According to r²SCAN+SOC, monoclinic WMn₃B₄ in Pm has an orbital moment per W atom for M ∥ [−0.83 0 1] of 0.012 μ_B. According to r²SCAN+SOC, monoclinic V₃MnFe in C2/m has an orbital magnetic moment of manganese with spins along the b axis of 0.009 μ_B, an orbital magnetic moment of iron with spins along the b axis of 0.036 μ_B, an orbital moment per Mn atom for M ∥ [0.01 0 1] of 0.009 μ_B and an orbital moment per Fe atom for M ∥ [0.01 0 1] of 0.037 μ_B. According to r²SCAN+SOC, trigonal MnScInF₆ in P312 has a m_L(Mn) with spins along the c direction of 0.002 μ_B and a Mn orbital magnetic moment (spin quantization axis along [1 1̄ 0]) of 0.002 μ_B. At the r²SCAN+SOC level, FeGeAsO in P4/nmm shows a m_L(Fe) with spins along the c direction of 0.013 μ_B. According to r²SCAN+SOC, orthorhombic NbCoPt₂ in Pmmn has an orbital magnetic moment of niobium with spins along the b axis of -0.002 μ_B, an orbital magnetic moment of platinum with spins along the b axis of 0.017 μ_B, a m_L(Nb) with spins along the c direction of -0.018 μ_B and a m_L(Pt) with spins along the c direction of 0.016 μ_B. At the r²SCAN+SOC level, tetragonal SrMg₂CoGa in P4/mmm shows an orbital magnetic moment of cobalt with spins along the a axis of 0.064 μ_B. According to r²SCAN+SOC, tetragonal FeRu₂Al₃ in P4/mmm has an orbital magnetic moment of iron with spins along the a axis of 0.054 μ_B and an orbital magnetic moment of ruthenium with spins along the a axis of 0.010 μ_B. At the r²SCAN+SOC level, monoclinic Co₂Ni₃Pt₂ in C2/m shows an orbital moment per Co atom for M ∥ [1 0 −0.44] of 0.069 μ_B, an orbital moment per Pt atom for M ∥ [1 0 −0.44] of 0.086 μ_B, an orbital magnetic moment of cobalt with spins along the b axis of 0.077 μ_B and an orbital magnetic moment of platinum with spins along the b axis of 0.101 μ_B. According to r²SCAN+SOC, tetragonal Ti₄MnIr in P4/mmm has a m_L(Mn) with spins along the c direction of 0.014 μ_B and an orbital magnetic moment of manganese with spins along the a axis of 0.014 μ_B. According to r²SCAN+SOC, orthorhombic CrMn₅ in Cmmm has a m_L(Cr) with spins along the c direction of -0.016 μ_B and an orbital magnetic moment of chromium with spins along the a axis of -0.017 μ_B. At the r²SCAN+SOC level, orthorhombic SrCoAs₂ in Cmcm shows an orbital moment per Co atom for M ∥ [0.09 0.07 1] of 0.074 μ_B and an orbital moment per Co atom for M ∥ [1 −0.01 −0.08] of 0.056 μ_B. According to r²SCAN+SOC, tetragonal MgVNi₂ in P4/mmm has a m_L(V) with spins along the c direction of 0.003 μ_B.